First-principles data

Compound, System, Functional, Remark, Result
the reaction CH2NC* → CH2* + CN* on Al/Co-terminated CoAl(110), -, rev-vdW-DF2, not checked against measurements, reaction energy (each species adsorbed separately) -0.41 eV
"a-Si:H (10% H, H12Si108 cell)", "reaction Si-Si + H2 → Si-H + H-Si of one molecule with one Si-Si bond, at one 2.43 Å bond picked for a low product, with the attacked Si bonded to 4 Si, and the leaving Si to 4 Si at angles of 62°, 91° and 119° to the bond", PBE0-D3(BJ) on r2SCAN+rVV10 geometries, the same calculation in r2SCAN+rVV10 missed its lab check on reaction energies; a learned potential made the glass; some cells of the glass have a lower form, "reaction energy (from the free gas and the empty glass, negative if favourable) -1.42 eV"